RPBE gives an ordered substitutional alloy with Fe occupying 1/8 of the Ti sites in titanium nitride (TiN) (Fm-3m) (neutral Ti7FeN8 cell of symmetry Fm-3m, in tension along [100], other stresses relaxed) (remark: not checked against measurements; earlier instabilities weren't tested; the pure host has one before its peak) an ideal strength in tension (first peak of the true stress vs. strain curve) of 26.3 GPa, an engineering tensile strain at peak stress of 15 % and a change in ideal tensile strength relative to the pure host of -7.1 %.